| crystal | symmetry | system | theory | formation enthalpy [eV] |
|---|---|---|---|---|
| Mg3Cd3S5Se | Pm, no. 6 | neutral Cd-on-Mg antisite defect (Cd_{Mg}) (site 2 of 3), supercell size: 24 atoms, reference: pure elements | GGA-PBEsol | 1.5 |